Calculated properties

When Ti_Y in ScYO4 (Cm, #8) (12.5% Ti-doped) is calculated with HSE, the theoretical maximum bandgap in the neighbourhood of the Fermi energy is 1.841 eV, the theoretical HOMO-LUMO gap is 0.000 eV, the total magnetic moment per cell is 1 Bohr magnetons and the largest atomic spin magnetic moment is 0.226 Bohr magnetons.
When Sb6S2Te7 (C2/m, #12) is calculated with r²SCAN, the theoretical maximum bandgap in the neighbourhood of the Fermi energy is 0.318 eV and the theoretical HOMO-LUMO gap is 0.318 eV.
In the lab, Mg2GeO4 (spinel, Fd-3m) shows an optical gap of 5.1 eV (film, spectroscopic ellipsometry). We ran DFT-LDA on Bi substituting for Ge in Mg2GeO4 (Imma) (25% Bi) (remark: doubtful) and found that its theoretical maximum bandgap in the neighbourhood of the Fermi energy is 1.118 eV.
When S_O (4-fold site) in Ni2La2O5 (C2/c, #15) (1-in-20 replacement) is calculated with HSE, the theoretical maximum bandgap in the neighbourhood of the Fermi energy is 2.533 eV, the theoretical HOMO-LUMO gap is 2.533 eV, the total magnetic moment per cell is 8 Bohr magnetons and the largest atomic spin magnetic moment is 1.701 Bohr magnetons.
When GaZn2LiS4 (I-42m, #121) is calculated with r²SCAN, the theoretical maximum bandgap in the neighbourhood of the Fermi energy is 3.103 eV and the theoretical HOMO-LUMO gap is 3.103 eV.
When CaY2O4 (Fd-3m) is calculated with r2SCAN+rVV10, the theoretical maximum bandgap in the neighbourhood of the Fermi energy is 4.777 eV and the theoretical HOMO-LUMO gap is 4.777 eV.
When C substituting for N (site 2 of 8) in InAl3N4 (Pm) (1 in 16) is calculated with HSE, the theoretical maximum bandgap in the neighbourhood of the Fermi energy is 1.788 eV, the theoretical HOMO-LUMO gap is 1.230 eV, the total magnetic moment per cell is 1 Bohr magnetons and the largest atomic spin magnetic moment is 0.463 Bohr magnetons.
We ran M08-SO on Ga6P2As3Sb (Pmm2) and found that its theoretical maximum bandgap in the neighbourhood of the Fermi energy is 2.796 eV and its theoretical HOMO-LUMO gap is 2.796 eV.